copper (Cu) in Fm-3m, no. 225, atomic fluorine adsorbed on the (100) surface, unreconstructed vicinal (9 -1 1) surface, steps along [011], terrace width 11.4 Å, one F per 7.6 Å of step length, F at a step site, bound to 2 step-edge Cu by DFT (PBEsol) => height relative to the unrelaxed step edge 1.32 angstrom, lateral offset from the unrelaxed step edge toward the lower terrace 0.46 angstrom, shortest F-Cu interatomic distance 1.93 angstrom
Ni in Fm-3m, adsorbed atomic S on the (111) surface, unreconstructed, with the B step (close-packed, with a triangular microfacet), on the vicinal (332) surface with terraces 11.3 Å wide, one S per 7.3 Å of step, with S at the step, bonded to 1 Ni of the step's edge by DFT (PBEsol) => height relative to the unrelaxed step edge 1.56 angstrom, lateral offset from the unrelaxed step edge toward the lower terrace 0.88 angstrom, shortest S-Ni interatomic distance 1.96 angstrom
molybdenum (Mo) in Im-3m, no. 229, Mn impurity on the (110) surface, Mn atom adsorbed at the step, Mn–Mn spacing 8.1 Å along it, steps running along [1-11] between 11.5 Å terraces on non-reconstructed vicinal (5 4 -1) by DFT (PBEsol) => height relative to the unrelaxed step edge -0.23 angstrom, lateral offset from the unrelaxed step edge toward the lower terrace 2.43 angstrom, shortest Mn-Mo interatomic distance 2.49 angstrom
ruthenium (Ru) in P63/mmc, no. 194, atomic chlorine adsorbed on the (0001) surface, unreconstructed vicinal (01-19) surface, close-packed A-type step (square microfacet), alternating A and B steps, average terrace width 10.5 Å, one Cl per 8.1 Å of step length, Cl at a step site bound to 2 step-edge Ru by DFT (PBEsol) => height relative to the unrelaxed step edge 1.63 angstrom, lateral offset from the unrelaxed step edge toward the lower terrace 0.85 angstrom, shortest Cl-Ru interatomic distance 2.35 angstrom